Calculated properties

GdMgPd2 in Fm-3m was studied in r2SCAN meta-GGA, where its bulk modulus equals 94 GPa.
intermetallic V<sub>3</sub>Rh<sub>5</sub> in Amm2 was studied in r2SCAN meta-GGA, where its formation enthalpy equals -0.41 eV per atom.
Within r²SCAN+rVV10, the radium cadmium phosphide RaCd<sub>2</sub>P<sub>2</sub> in I4/mmm is found to have a density of 6.72 g/cm3, an energy relative to the most stable decomposition products of 27 meV/atom and an atomization energy per atom of 2.94 eV per atom.
Within r²SCAN+rVV10, the calcium magnesium manganese phosphide Ca<sub>2</sub>MgMn<sub>6</sub>P<sub>6</sub> in R-3 is found to have an average volume per atom of 18.6 Å3/atom.
IrVO4 in Cc was studied in r2SCAN meta-GGA, where its net spin moment equals 0.00 μB per atom.
Within HSE06 hybrid DFT, AlSCl in Pmn2<sub>1</sub> is found to have a theoretical min. direct gap of 4.92 eV.
Within r²SCAN+U, Cs2RbCoF6 in Fm-3m is found to have a density of 4.58 g/cm3.
Within DFT (PBE), intermetallic Li<sub>4</sub>Ni<sub>5</sub>Al<sub>11</sub> in I4/m is found to have a net spin moment of 0.00 μB per atom.
Within HSE06 hybrid DFT, Nb3SeBr7 in P3m1 is found to have a theoretical min. direct gap of 1.56 eV.
Within r²SCAN+U fit to orders, the nickel manganese oxide NiMn<sub>7</sub>O<sub>12</sub> in C2/c (transition: Curie) is found to have a mean-field estimate of the Curie point from J<sub>ij</sub> fitted to spin-configuration energies of 273 K, a Curie–Weiss temperature Θ<sub>CW</sub> from exchange parameters fitted to magnetic orderings of 192 K, a width of the magnon spectrum from mapping the energies of magnetic orders onto a spin model of 99 meV and a spin stiffness D (fit to magnetic orderings) of 30 meV Å².
intermetallic KScPdSn in F-43m was studied in r2SCAN meta-GGA, where its density equals 6.06 g/cm3, its energy relative to the most stable decomposition products equals 476 meV/atom and its atomization energy per atom equals 3.24 eV per atom.
Within r2SCAN meta-GGA, VW6BC2 in Cmc21 is found to have a density of 16.14 g/cm3, an energy relative to the most stable decomposition products of 228 meV/atom, an atomization energy per atom of 7.42 eV per atom and a density of states at the Fermi level of 0.45 per eV per atom.
intermetallic La<sub>2</sub>Fe<sub>2</sub>Co<sub>12</sub>Zn<sub>3</sub> in Cm was studied in r2SCAN meta-GGA, where its largest site-resolved magnetic moment equals 2.92 μB, its magnetic polarization J equals 1.10 T, its absolute value of the spin polarization at E<sub>F</sub> equals 45 % and its FM stabilisation energy against the most favourable competing order equals 44 meV per magnetic atom.
Within DFT (PBEsol), BeCrO4 in I-4 is found to have an average volume per atom of 16.4 Å3/atom.
Within r²SCAN+U, tavorite-type Fe(SO4)(OH) in C2/c is found to have a density of 3.19 g/cm3 and an energy relative to the most stable decomposition products of -11 meV/atom.
the titanium tungsten silicide Ti<sub>4</sub>WSi<sub>3</sub> in I4/mcm was studied in DFT (PBE), where its density equals 6.27 g/cm3, its energy relative to the most stable decomposition products equals -6 meV/atom, its atomization energy per atom equals 6.10 eV per atom and its density of states at the Fermi level equals 0.57 per eV per atom.